Calculated properties

- In-Ga-Zn oxide (amorphous, 2:3:1 metal atomic ratio), O atom (of a hydroxyl; neighbours Ga at 1.93 Å (which has 4 O), In at 2.17 Å (6 O); H at 0.986 Å; 0.99 Å from the defect) at interstitial H (charge -1; as a hydroxyl; nearest metals Ga at 2.4 Å, In at 2.6 Å, Ga at 2.6 Å, In at 3.0 Å and Zn at 3.1 Å): DFT (r2SCAN) (remark: not checked against measurements; a learned potential made the glass; metals trap two of the electrons, and in HSE06 such forms are almost never as stable as charge +1; without the cell's charged background, about 0.2 eV higher per unit of positive charge; with the core hole its sign may differ) initial-state ΔBE(O 1s) vs. the O mean in the defect-free film 0.10 eV, ΔEB(O 1s, initial state) with respect to the same site in the defect-free cell 1.20 eV
- Pd (palladium) in Fm-3m, No. 225, indium as a solute on the (111) face, unreconstructed (557) slab with close-packed, square-faceted steps and 13.4 Å terraces, In incorporated into the step edge on Pd lattice sites at 8.2 Å intervals: DFT-PBEsol (remark: converged only to about 0.04 eV) ΔΦ relative to the clean surface -0.10 eV
- intralayer H interstitial in free-standing monolayer 2H-MoSe2: r²SCAN+rVV10 (remark: such values missed their lab check) E(1+/0) - E_VBM 1.05 eV, E_CBM - E(1+/0) 0.52 eV, ε(+1/0) vs. vacuum -4.53 eV, E(0/1-) - E_VBM 1.79 eV, E_CBM - E(0/1-) -0.22 eV, ε(0/-1) vs. vacuum -3.79 eV
- W(C2H4)F5* dissociation into WF5* and C2H4* on W(110): harmonic transition-state theory on optB88-vdW//rev-vdW-DF2 (remark: the same calculation in rev-vdW-DF2 missed its lab check on barriers; the saddle is mainly another motion than the bond's breaking) log10 of the site-normalized backward rate constant in s⁻¹ at unit coverages, 300 °C 0.5
- wurtzite Al0.67Sc0.33N with B on 4.17% of the cation sites, stress-free, one quasi-random Al30Sc16B2N48 cell, lowest unconstrained path found for polarization reversal in 48 formula units: DFT (r2SCAN) (remark: not checked against measurements) polarization switching barrier 46.8 meV per formula unit
- In-Ga-Zn oxide (amorphous, 10:1:1 metal atomic ratio), In atom (bonded to 5 O at 2.04 to 2.23 Å), melt-quench model no. 4, without defects: LAK on r²SCAN geometries (remark: such values missed their lab check, which had only other elements; a learned potential made the glass) C_Q (e²qQ/h) of ¹¹⁵In 293 MHz
- (101) face of alpha-cristobalite SiO2 carrying 4.9 hydroxyls per square nanometre as single silanols, C atom (in C2H6GaO; bonded to 2 H, C and Ga) of the adsorbed product of the step O-GaEt2* + H2O → O-GaEt(OH)* + C2H6 (earlier: GaEt3 binds at O-H and loses Et as C2H6), adsorbate coverage of 0.61 per nm²: r²SCAN ΔSCF on r²SCAN+rVV10 geometries (remark: not checked against measurements; the product may have lower forms) core-level C 1s binding-energy shift (relative to C bonded to 2 H, C and Ga in gaseous GaEt3) 0.50 eV, initial-state part of the C 1s shift (relative to C bonded to 2 H, C and Ga in gaseous GaEt3) 0.99 eV, final-state (screening) part of the C 1s shift (relative to C bonded to 2 H, C and Ga in gaseous GaEt3) -0.49 eV
- gaseous Si(OCH3)2(CH2CH2CH3)(OSi(OSiH3)3): ωB97X-D3(BJ) permanent electric dipole moment (μ) 2.85 D
- hydroxylated α-Al2O3(0001) slab with 15.3 bridging OH per nm² of surface, ordered monolayer of the aminosilane C6H17NSi (O-H* + R-SiMe2(NMe2) → O-SiMe2R* + HNMe2, R = ethyl), coverage 2.56 molecules nm⁻², 2 per surface cell: rev-vdW-DF2 (remark: not checked against measurements) ΔE_rxn per molecule (vs uncoated surface + gas, negative if favourable) -0.58 eV, SAM formation energy per area vs the unfunctionalized surface and gas-phase precursor (favorable when negative) -1.5 eV/nm²
- gaseous TaMeCl, name: chloro(methyl)tantalum: ωB97M-V//ωB97X-D3(BJ) (remark: a ground state's spin is unsure) change in cation energy upon geometry optimization from the neutral structure -0.44 eV, change in anion energy upon geometry optimization from the neutral structure -0.13 eV
- the gas-phase ion-pair formation e⁻ + Hf(OMe)3(SMe) → Hf(OMe)2(SMe)⁺ + OCH3⁻ + e⁻: r²SCAN-D4//ωB97X-D3(BJ) (remark: not checked against measurements) 0 K thermochemical threshold energy 9.62 eV
- gaseous YOF, name: fluorooxoyttrium: PBE0-D3(BJ)//ωB97X-D3(BJ) (remark: not checked against measurements) vertical ionization potential 9.02 eV, adiabatic ionisation energy 8.45 eV, vertical electron affinity 1.20 eV, adiabatic electron affinity 1.24 eV, vertical detachment energy of the anion 1.32 eV